DFT results

Formula  Space group  Method  Lowest optical phonon frequency at Γ (imaginary shown as negative) [cm⁻¹]
orthorhombic Hf2TiCN2  Imm2  PET-OMat-S (machine-learned potential)  135.0